LaScAsTe (space group R3m); PET-OMat-S (machine-learned potential); mean atomic volume 27.3 Å3/atom
Hg3ZnSe4 (space group R3m), +1% biaxial strain in the (11-20) plane; r2SCAN+D4; strain energy E_s 1.387 meV per atom; average of the two in-plane principal stresses (tension taken as positive) 0.813 GPa
LuGaAl2Se6 (space group R3m); r2SCAN+D3(BJ)-ATM; electron effective mass m* 0.21 mₑ
Bi2TlO4F (space group C2/m); DFT (PBEsol) (remark: without LO-TO splitting); highest Γ-point phonon frequency 465 cm⁻¹
calcium ferrite-type strontium indate, -0.8% biaxial strain in the (001) plane; DFT (PBEsol); lowest optical phonon frequency at Γ (imaginary shown as negative) 70.79 cm⁻¹; average ε_∞ 4.657; direction-averaged n(0) 2.158
Ti3Ag (space group P4/mmm); DFT (PBEsol); lowest optical phonon frequency at Γ (imaginary shown as negative) 112.2 cm⁻¹
Co4FeNi3 (space group Im-3m); r2SCAN meta-GGA; mean atomic volume 11.0 Å3/atom
NiPt5Fe2 (space group I4/mmm), -3.6% biaxial strain in the (001) plane, other dimensions held; DFT (PBEsol); lowest optical phonon frequency at Γ (imaginary shown as negative) 71.90 cm⁻¹